We ran DFT (PBEsol) on mercuric selenide (HgSe) (P3₂21, no. 154) (-2.25% uniaxial strain along [1-100]) (remark: doubtful: two programs disagree under PBEsol) and found that its calculated band gap is 0.6 eV. In experiments on unstrained HgSe (F-43m), the band gap is 0.0 eV (zero-gap material).
When barium peroxide (BaO₂) (Immm, no. 71) is calculated with hybrid DFT (HSE06), the lowest optical phonon at the zone centre (negative if imaginary) is 132.7 cm⁻¹.